DFT results

LAK on r2SCAN geometries gives an In atom (bonded to 5 O; 2.75 Å from the defect) at an O vacancy holding one H (charge +1; as H on metal; the missing O was bonded to 3 In and 1 Ga; nearest metals Ga at 1.8 Å, In at 2.2 Å, In at 2.5 Å, In at 2.8 Å and In at 3.6 Å) in amorphous In-Ga-Zn-O (In:Ga:Zn = 10:1:1) (remark: such values missed their lab check, which had only other elements; a learned potential made the glass; the structure isn't a minimum in HSE06) a quadrupole coupling C_Q of ¹¹⁵In of -185 MHz.